1. beta-Si3N4 [P63/m], Pb on Si's site, neutral, averaged over directions: PBEsol (partly with r2SCAN force constants) + T-matrix and Boltzmann transport (remark: the same calculation in r2SCAN missed its lab check; this method makes the pure crystal's conductivity far too high) lattice thermal conductivity at 300 K (1e17 defects/cm³) 162 W/(m K), lattice thermal conductivity at 300 K (1e18 defects/cm³) 152 W/(m K), lattice thermal conductivity at 300 K (1e19 defects/cm³) 112 W/(m K), lattice thermal conductivity at 300 K (1e20 defects/cm³) 45.5 W/(m K)
2. monoclinic Ga$_2$O$_3$, Si$_{i}$ center, charge +4, no free-carrier scattering, 1e20 defects/cm³, averaged over directions: HSE06 (partly with r2SCAN force constants) + T-matrix and Boltzmann transport (remark: the same calculation in r2SCAN missed its lab check on dopants that give free carriers; the defect's scattering is probably a little low; rough, as a distortion around the defect is nearly unstable) lattice thermal conductivity at 300 K (free paths limited by boundaries to 20 nm) 3.85 W/(m K), lattice thermal conductivity at 300 K (free paths limited by boundaries to 100 nm) 5.14 W/(m K), lattice thermal conductivity at 300 K (free paths limited by boundaries to 1000 nm) 6.76 W/(m K)
3. 4H-CSi, Nb$_{Si}$ center, 4H polytype, quasi-cubic (k) Si site, neutral, 1 unpaired electron, 1e20 defects/cm³, averaged over directions: HSE06 (partly with r2SCAN force constants) + T-matrix and Boltzmann transport (remark: the same calculation in r2SCAN missed its lab check; leaves out scattering by the defect's spin or reorientation; rough, as its electronic state depends on the k-points; the force constants are rough) lattice thermal conductivity at 300 K (with only the defect's mass change) 206 W/(m K), lattice thermal conductivity at 300 K (with only the defect's force-constant change) 177 W/(m K)
4. wurtzite GaN [P63mc], Pt on Ga's site, charge -1, 2 unpaired electrons, no free-carrier scattering, averaged over directions: r2SCAN + T-matrix and Boltzmann transport (remark: this method missed its lab check on dopants that give free carriers; the defect's scattering is probably a little low; leaves out scattering by the defect's spin or reorientation; rough, as it's largely extrapolated to long waves) lattice thermal conductivity at 300 K (1e21 defects/cm³) 16.9 W/(m K)